{"compound": "Sr2Zn2In2Al3Ga", "space_group": "No. 5", "method": "r2SCAN", "average distance from the Al site to the atoms in its nearest-neighbour shell [Å]": 2.811}
{"compound": "Al5N2PSbAs", "space_group": "No. 8", "method": "PBEsol", "average distance from the Al site to the atoms in its nearest-neighbour shell [Å]": 2.101}